α′-Ag₃In (space group Pm3̄m, No. 221), Ta substitutional on Ag, 1/24 substitution
functional: PBEsol
N(E) within ~0.4 eV of EF: 0.308 states/eV per atom

Cs4ZnAs2 (space group R-3m), neutral Zn vacancy, 28-atom cell
functional: B3LYP
theoretical E_gap (HOMO-LUMO): 1.076 eV

VAu₄ (space group Fmmm, No. 69), neutral H interstitial, 30-atom simulation cell
functional: r²SCAN
N(E) within ~0.4 eV of EF: 0.423 states/eV per atom
spin polarisation near the Fermi level: -0.48 %
net spin magnetic moment per cell: 0.121 μ_B
highest spin moment of any atom: 2.074 μ_B

MgPSe₃, Te substitutional on Se in a sheet, 1/24 substitution
functional: HSE06
ionization energy: 6.46 eV

SnSi₂ (space group Pm, No. 6)
functional: r²SCAN
cell length a: 7.135 Å
b lattice parameter: 4.108 Å
c-axis length: 10.05 Å

HgO (space group P3221), Al substituting for Hg, 1 in 12
functional: vdW-DF-cx
theoretical E_gap (HOMO-LUMO): 0.000 eV

Ti₂CrMoC₄ (space group P1̄, No. 2)
functional: r²SCAN+rVV10
N(E) within ~0.4 eV of EF: 0.281 states/eV per atom
highest spin moment of any atom: 1.944 μ_B

FeCoNi₃ (space group Cmcm, No. 63), (001) face, d_slab = 6.9 Å
functional: r²SCAN
surface formation energy: 2.56 J m-2

MoCr₂ (space group P6₃/mmc, No. 194), (101̄0) face, d_slab = 4.1 Å
functional: TM
N(E) within ~0.2 eV of EF: 1.413 states/eV per atom

Mo₂Ga₂C (space group P6₃/mmc, No. 194), Al substitutional on Ga, 1/16 substitution
functional: HSE06
ΔE_sub: -0.01 eV

Sr4PbS5 (space group I4/mmm)
functional: PET-MAD-S 1.6 (machine-learned potential)
ΔHf: -2.15 eV/atom

Ag₂HgSnSe₂Te₂ (space group Fmm2, No. 42), Bi substitutional on Hg, 1/4 substitution
functional: r²SCAN
ΔE_sub: 0.51 eV